According to LAK, a neutral Al interstitial in Al3P2As in P1 (24-atom cell) (remark: doubtful) has a total magnetic moment per cell of 0.334 μB and a maximum atom-resolved spin moment of 0.010 μB.

According to vdW-DF-cx, a neutral I monovacancy in CdCl2-type nickel diiodide (calculated in a cell of 24 atoms) has a total magnetic moment per cell of 1 μB and a maximum atom-resolved spin moment of 1.204 μB.

At the PBEsol level, a neutral Ti monovacancy in tetragonal barium titanium oxide (calculated in a cell of 30 atoms) shows a total magnetic moment per cell of 4 μB and a maximum atom-resolved spin moment of 0.353 μB.

At the PBE level, a neutral P antisite on the Fe site in marcasite-type iron diphosphide (calculated in a cell of 24 atoms) shows a total magnetic moment per cell of 0.970 μB and a maximum atom-resolved spin moment of 0.475 μB.

At the LDA level, an As-for-Se substitution in InGa3SeS3 in P3m1, #156 (1 out of 4) (remark: doubtful: the moment doesn't fit the electron count, so bands are partly filled on this k-mesh) shows a total magnetic moment per cell of 0.526 μB and a maximum atom-resolved spin moment of 0.048 μB.

According to r2SCAN+rVV10, an As-for-S substitution (next to 3 Hf) in HfZrS2Se2 in P3m1, #156 (+1% (0001) epitaxial strain, dopant fraction 1/8) (remark: doubtful) has a total magnetic moment per cell of 0.222 μB and a maximum atom-resolved spin moment of 0.041 μB.

At the HSE06 level, a P-for-Si substitution (site 1 of 2) in SnSiC2 in P3m1, #156 (1 out of 8) (remark: doubtful) shows a total magnetic moment per cell of 0.500 μB and a maximum atom-resolved spin moment of 0.012 μB.

At the PBE0 level, a N-for-O substitution (4-fold site) in Sr2NiMoO6 (strontium nickel molybdate) in I4/m, #87 (8.33% N substitution) shows a total magnetic moment per cell of 3 μB.

According to rSCAN, Pb substituting for Al (site 3 of 3) in GaAlAs2 in P3m1 (1 in 12) (remark: doubtful: the moment doesn't fit the electron count, so bands are partly filled on this k-mesh) has a total magnetic moment per cell of 0.653 μB and a maximum atom-resolved spin moment of 0.071 μB.

At the PBEsol level, Au substituting for Ni in Ni in Fm-3m (1 in 27) (remark: doubtful) shows a total magnetic moment per cell of 15.58 μB.

According to HSE06, a C-for-N substitution (site 2 of 8) in Sn3GeSi2N8 in Pm, #6 (12.5% C substitution) (remark: doubtful) has a total magnetic moment per cell of 0.200 μB and a maximum atom-resolved spin moment of 0.107 μB.

At the PBE+D2 level, N substituting for O (site 4 of 4) in GeSi3O8 in P2/m (12.5% N) shows a total magnetic moment per cell of 1 μB and a maximum atom-resolved spin moment of 0.576 μB.

At the LDA level, the neutral Si self-interstitial in silicon-I (calculated in a cell of 54 atoms) (remark: doubtful) shows a total magnetic moment per cell of 0.001 μB.

According to PBE, the neutral O interstitial in PdNi2 in P-3m1, #164 (calculated in a cell of 27 atoms) (remark: doubtful) has a total magnetic moment per cell of 14.97 μB.

At the PBEsol+D3(BJ) level, a neutral In monovacancy in InGa2P3 in P63mc, #186 (calculated in a cell of 36 atoms) (remark: doubtful) shows a total magnetic moment per cell of 0.125 μB and a maximum atom-resolved spin moment of 0.041 μB.

At the PBEsol level, a Ta-for-Ti substitution (site 2 of 3) in TiSiC2 in P3m1, #156 (1 out of 9) (remark: doubtful: the moment doesn't fit the electron count, so bands are partly filled on this k-mesh) shows a total magnetic moment per cell of 0.747 μB and a maximum atom-resolved spin moment of 0.163 μB.

According to revPBE+D3(BJ), a neutral Ge monovacancy in Ge3N4 (germanium(IV) nitride) in I-43d, #220 (calculated in a cell of 28 atoms) has a total magnetic moment per cell of 4 μB and a maximum atom-resolved spin moment of 0.514 μB.

According to r2SCAN, a Bi-for-Te substitution (site 6 of 6) in Mo2SeTe3 in P3m1, #156 (1 out of 18) (remark: doubtful) has a total magnetic moment per cell of 0.498 μB and a maximum atom-resolved spin moment of 0.092 μB.

According to HSEsol, an As-for-Ge substitution (site 1 of 2) in Si3Ge2Sn in P3m1, #156 (12.5% As substitution) (remark: doubtful) has a total magnetic moment per cell of 0.500 μB and a maximum atom-resolved spin moment of 0.015 μB.

At the r2SCAN level, the neutral Ti self-interstitial in Hf3TiS8 in P2/m, #10 (calculated in a cell of 24 atoms) (remark: doubtful: the moment doesn't fit the electron count, so bands are partly filled on this k-mesh) shows a total magnetic moment per cell of 0.800 μB and a maximum atom-resolved spin moment of 0.357 μB.

According to PBE, a neutral Hf vacancy (site 1 of 2) in Hf2ZrTiO8 in Pmm2 (24-atom cell) (remark: doubtful: the moment doesn't fit the electron count, so bands are partly filled on this k-mesh) has a total magnetic moment per cell of 3.372 μB and a maximum atom-resolved spin moment of 0.555 μB.

According to PBE+U, a Ni-for-Mn substitution in MnSe (manganese(II) selenide) in R-3m, #166 (1 out of 14) has a total magnetic moment per cell of 3 μB and a maximum atom-resolved spin moment of 4.534 μB.

According to PBE, a Cu-for-Zn substitution (site 3 of 4) in MgZn2O3 in P3m1, #156 (25% Cu substitution) (remark: doubtful) has a total magnetic moment per cell of 0.358 μB and a maximum atom-resolved spin moment of 0.213 μB.

At the PBEsol level, Fe substituting for Al in ScAlN2 in Cm (under +1.5% of biaxial strain in the (10-10) plane ({211} on the underlying cubic axes), 1 in 9) shows a total magnetic moment per cell of 5 μB and a maximum atom-resolved spin moment of 3.573 μB.

At the r2SCAN+D3(BJ) level, a neutral Se monovacancy in VSeO4 in P21/c, #14 (calculated in a cell of 48 atoms) shows a total magnetic moment per cell of 4 μB and a maximum atom-resolved spin moment of 0.700 μB.

At the PBE level, a Mo-for-Nb substitution (site 1 of 2) in TaNbO5 in Pmm2, #25 (1 out of 4) (remark: doubtful) shows a total magnetic moment per cell of 0.332 μB and a maximum atom-resolved spin moment of 0.189 μB.

At the PBE+rVV10L level, a Cd-for-Al substitution (site 1 of 2) in InGaAl2O6 in R3, #146 (1 out of 8) shows a total magnetic moment per cell of 0.999 μB and a maximum atom-resolved spin moment of 0.117 μB.

According to HSE06, a Cu-for-Pt substitution in Cs2PtC2 in P-3m1, #164 (1 out of 6) (remark: doubtful) has a total magnetic moment per cell of 0.000 μB and a maximum atom-resolved spin moment of 0.000 μB.

According to PBEsol, a Hf-for-Ta substitution (site 1 of 2) in YLuTa2O8 in C2, #5 (1 out of 4) has a total magnetic moment per cell of 0.925 μB and a maximum atom-resolved spin moment of 0.161 μB.

At the r2SCAN+rVV10 level, a neutral S monovacancy (site 2 of 2) in Mo4S2Se3Te3 in P3m1, #156 (calculated in a cell of 36 atoms) (remark: doubtful) shows a total magnetic moment per cell of 0.146 μB and a maximum atom-resolved spin moment of 0.044 μB.

At the PBE level, Sb substituting for Te (next to 3 Cd and 1 Zn) in CdZnSeTe in P3m1 (12.5% Sb) (remark: doubtful: the moment doesn't fit the electron count, so bands are partly filled on this k-mesh) shows a total magnetic moment per cell of 0.668 μB and a maximum atom-resolved spin moment of 0.143 μB.

At the PBEsol level, Hg substituting for In in InFe3O6 in R3 (1 in 4) shows a total magnetic moment per cell of 19 μB and a maximum atom-resolved spin moment of 3.514 μB.